When Y$_3$Rh$_2$Pt (#123) (on the lattice of Sc3Rh2Pt) is calculated with DFT-r2SCAN, the bulk modulus B$_0$ is 238 GPa.

We ran DFT-PBEsol on wurtzite CdO (+1% uniaxial strain along [11-20]) and found that its lowest optical-branch frequency at the BZ center (negative for an imaginary mode) is 54.79 cm-1.

We ran optB86b-vdW on Co7Al (Fm-3m) and found that its magnetic moment is 1.18 Bohr magnetons per atom.

When Ba$_3$Cu (#65) is calculated with DFT (LDA) (remark: doubtful: it includes the strain energy of another functional's geometry), the E$_{form}$ is 0.16 eV per atom.

We ran DFT-PBEsol on Li$_3$AgI$_4$ (#38) (remark: without LO-TO splitting) and found that its ω$_{max}$(Γ) is 328 cm-1.

When infinite-layer GdNiO$_2$ is calculated with DFT-PBEsol, the theoretical density is 8.946 g/cm3, the average nearest-neighbor distance is 2.050 angstrom, the unit-cell parameter a is 3.816 angstrom, the cell parameter along the c axis is 3.161 angstrom and the mean Gd-site bond distance (CN = 8) is 2.478 angstrom.

We ran EAM (force field) on Ta$_4$Co$_3$Ni (#38) and found that its lowest optical-branch frequency at the BZ center (negative for an imaginary mode) is -55.83 cm-1.

We ran DFT-r2SCAN on Ca2AgBiTe4 (P2/m) (remark: doubtful) and found that its electron effective mass m* is 0.21 m₀.

We ran DFT-PBEsol on Sr$_2$Ti$_2$As$_2$OF$_2$ (#139) and found that its E$_{form}$ is -2.43 eV per atom.

We ran LAK on Ba$_2$CaAu (#59) and found that its density of electronic states g(E) within roughly 0.2 eV on either side of the Fermi level is 1.149 states/eV per atom.

We ran DFT-PBEsol on CrFe5Tl2 (I4/mmm) (remark: without LO-TO splitting) and found that its ω$_{max}$(Γ) is 270 cm-1.

We ran SevenNet-l3i5 (machine-learned potential) on Hg$_2$Ge$_2$PAs$_3$ (#5) (C2 order with 42% unlike pairs) and found that its v$_t$ (polycrystal) is 1.681 km s⁻¹ and its elastic Debye temperature θ$_D$ is 190.7 K.